rigid-ion Morse (force field) run on BaSrTi2O6 (space group P4/mmm), (100) in-plane biaxial strain of +1.5% finished: V/N = 12.6 Å3/atom